DFT results

Calculations on the reaction Mo(NtBu)2(NMe2)2 → Mo(NtBu)2(NMe2)* + NMe2* (Mo(NtBu)2(NMe2)2 = bis(tert-butylimido)bis(dimethylamido)molybdenum) at a full inhibitor layer of bis(dimethylamino)dimethylsilane (bound by SiMe2(NMe2)2 → SiC4H12N* + C2H6N*; 1.3 per nm²) on clean W(110) (10 Pa gas pressure, 1.48 nm² cell) with transition-state theory on rev-vdW-DF2//r²SCAN+rVV10 (remark: not checked against measurements; a product has no bond to the surface, and might desorb; the inhibitors move aside, over an unknown barrier; with estimated vibrations) yield a log10 of the reverse rate constant in s⁻¹ at 250 °C of -9.5.
Calculations on the reaction O-H* + MoF6 → O-MoF5* + HF (with that O pulled off the surface) on amorphous HfO<sub>2</sub> with 6.7×10¹⁴ OH/cm² (10 Pa gas pressure, 1.19 nm² cell) with transition-state theory on r²SCAN+rVV10 (remark: this method missed its lab check on sticking probabilities; a higher saddle may lie on the way; a lower path may exist; one patch of a glass that a learned potential made; other bonds change too; with estimated vibrations) yield a log10 of the reverse rate constant in s⁻¹ at 250 °C of 8.3 and a log10 of the reaction probability per impingement at T = 250 °C of 0.0.